DFT results

At the LC-ωPBE-D3(BJ)/SMD//B3LYP-D4 level, Ge–O bond cleavage in Ge(GeH3)3–OH (germanium cluster model) by HF in aqueous solution (3 further explicit waters, etchant at 1 mol/L, direct path with no adduct) (remark: this method missed its lab check) shows a free energy of activation ΔG_act (25 °C, max. rise from reactants or any prior minimum) of 74.4 kJ mol⁻¹ and a log10 of the pseudo-first-order Eyring rate constant per bond in s⁻¹ at 25 °C and 1 mol/L etchant of -0.2. At the RPBE on rescaled r2SCAN geometries level, a freestanding [001]-oriented nanowire, 0.61 nm in diameter, of titanium trialuminide (space group I4/mmm) (D022 structure, 16 atoms per repeat, as Al12Ti4) (remark: partly reconstructed from the ideal cut) shows a highest atom-resolved magnetic moment of 1.08 μB, a minimum atomic magnetic moment m_min (negative when opposite to the largest moment) of -0.56 μB and a net total of the atom-resolved magnetic moments (16-atom cell) of 1.72 μB. According to transition-state theory on r2SCAN+rVV10 (no better than guessing on published processes), the initial uptake of bis(tert-butylimido)bis(dimethylamido)molybdenum after the inhibitor 3-hexyne (100 Pa; a layer with a one-molecule gap in each cell wherever it stays) on bare TiN(100) versus amorphous Al2O3 with 7.2 OH per nm² (precursor at 10 Pa) (remark: this method missed its lab check on sticking probabilities; first steps on ideal surfaces, not a film's selectivity; one patch of a glass that a learned potential made; the limits are for a further step that takes 1 s or no time; the slab has a lower form; this approach missed its lab check on selectivity; uptake on TiN(100) is rough) has a lower limit of log10(uptake rate on TiN(100) / uptake rate on Al2O3) at 150 °C of -18.6, a lower limit of log10(uptake rate on TiN(100) / uptake rate on Al2O3) at 250 °C of -19.4, a lower limit of log10(uptake rate on TiN(100) / uptake rate on Al2O3) at 350 °C of -19.4, an upper bound on log10(r_TiN(100)/r_Al2O3) at 150 °C of -16.3, an upper bound on log10(r_TiN(100)/r_Al2O3) at 250 °C of -15.4 and an upper bound on log10(r_TiN(100)/r_Al2O3) at 350 °C of -14.1. At the r2SCAN+rVV10//rev-vdW-DF2 level, the C6H6 adsorbate on Ru(10-11) (remark: the same calculation in rev-vdW-DF2 missed its lab check) shows an adsorbate binding energy (negative = attractive) of -3.08 eV and a formation energy w.r.t. CH4(g) + H2(g) of 4.19 eV. According to DFT-HSE06, a-In-Ga-Zn-O (In:Ga:Zn = 1:4:1) containing an H_i defect (174-atom sample no. 3) (remark: a learned potential made the glass; not checked against measurements; the RPA puts such levels lower in energy) has a position of the (+1/-1) defect level below the bottom of the conduction band (energetically most favourable site for each charge, hydride centres only at -1) of -0.27 eV and an energy of the conduction band minimum relative to the (+1/-1) transition level, between each charge state's most favourable site of -0.18 eV. At the r2SCAN+rVV10 level, wurtzite Al0.67Sc0.33N with 18.8% Zn on the cation sublattice compensated by V_N on 6.25% of N sites (stress-free, one quasi-random Al23Sc16Zn9N45 cell) shows an ε11^S (static, ⊥ c) of 9.65 and a static dielectric constant parallel to c at constant strain, ε∥^S of 14.70. According to optB88-vdW//rev-vdW-DF2, adsorbed NH3 + adsorbed Cl → adsorbed NH2 + adsorbed HCl on Al-terminated θ-CuAl2(001) (remark: the same calculation in rev-vdW-DF2 missed its lab check; a lower minimum lies just before the saddle) has a barrier height from the separately adsorbed reactants of 1.63 eV. According to transition-state theory on ωB97M-V//r2SCAN+rVV10, the reaction [C6H6N]* + HfCp2Cl2 → Cl* + [C6H6N]Hf(C5H5)2Cl (HfCp2Cl2 = dichlorobis(cyclopentadienyl)hafnium) at a full inhibitor layer of aniline (bound by aniline + OH* → C6H6N* + H2O; 4.2 per nm²), less one molecule per cell, on a-HfO2 slab with 6.7 surface OH per nm² (1.19 nm² cell, gas at 10 Pa) (remark: not checked against measurements; from a constrained structure, not a true saddle; one patch of a glass that a learned potential made; with estimated vibrations) has an Arrhenius activation energy of the reaction from the adsorbed state at 250 °C of 1.96 eV, a common logarithm of the forward reaction rate coefficient (per second, from the adsorbed state) at 250 °C of -5.5, a log10 of the rate constant of the reverse reaction in s⁻¹ at 250 °C of -5.8 and a log10 of the fraction of impinging molecules that react at 250 °C of -13.6. According to transition-state theory on HSE06-D3(BJ)//r2SCAN+rVV10, (1,3-cyclohexadiene)(p-cymene)ruthenium adsorbed on W native oxide, modeled as a-WO3 with 4.1 OH/nm² (1.46 nm² cell, gas at 10 Pa) (remark: not checked against measurements; an electron probably moves on adsorption; its electronic state is in doubt; one patch of a glass that a learned potential made; the adsorbed molecule is an ion) has a log10 of the fractional coverage of physisorbed or chemisorbed intact molecules in equilibrium with the gas at 250 °C, not counting reactions of -3.8. According to r2SCAN+rVV10 with HSE06 band edges, Cr(i) in arsenic triselenide (space group C2/m) (remark: a lower state may be missing; a further charge may be stable; this method missed its lab check) has a highest stable charge state of 3 e. At the r2SCAN+rVV10 level, a Si DB with three O nearest neighbours near the interface of SiO2/4H-SiC, polar faces (4.6 Å into the amorphous SiO2 from interface 1, the Si face, (0001), of 4H-SiC against SiO2, total charge 0, reaction: Si-Cl + H2O → Si-OH + HCl) (remark: one path at one site in one model; an end point may not be fully relaxed; a higher saddle may be missing; the path dips below its end; the products have a lower arrangement; not checked against measurements) shows a reverse activation energy of 1.26 eV. At the ωB97M-V/SMD//B3LYP-D4 level, the reaction H3PO4 + GeH(OH)(GeH3)2 → H2O + P(O)(OH)2(OGeH(GeH3)2) in water (undissociated molecules at 1 mol/L in pure water, no explicit solvent) (remark: checked against only a few measurements) shows a free-energy change ΔG from reactants to products at 25 °C of -14.9 kJ mol⁻¹ and an Eel(products) − Eel(reactants) of -38.3 kJ mol⁻¹.